Simulation summary

Calculations on the water-solvated [Sr(C2O4)(H2O)6] complex (square antiprismatic, singlet, ligand bound by 2 carboxyl O; ligand, in any protonation state: oxalate) with B3LYP-D4/C-PCM with no outer waters yield a bond distance from strontium to the nearest carboxyl oxygen of the ligand of 2.533 Å, a longest Sr–O(carboxyl) bond length of 2.552 Å, a distance from Sr to the nearest coordinated water oxygen of 2.625 Å and a longest Sr–water bond distance of 2.649 Å.